Simulation summary

r²SCAN predicts that a Si dangling bond (backed by three Si, a centre of the Pb family) near the interface of interface between SiO2 and Si(001) in model 3 (0.9 Å into the Si from interface 1, total charge 0, reaction: Si-H + NH3 → Si-NH2 + H2) (remark: one path at one site in one model; not checked against measurements) has a forward activation energy of 1.34 eV, a reverse barrier of 1.15 eV and an energy of reaction (final minus initial state) of 0.19 eV.
r²SCAN gives a near-interface Ge dangling bond with two Si and one Ge back-bonds at SiO2 on strain-relaxed Si0.5Ge0.5(001) (0.5 Å into the Si0.5Ge0.5 from interface 2, total charge +1, reaction: Ge-H + H in a bond of the channel → bare Ge + H2) (remark: one path at one site in one model; the reactants have a lower arrangement; the same calculation in HSE06 missed its lab check) a forward activation energy of 1.32 eV and an energy of reaction (final minus initial state) of 0.75 eV.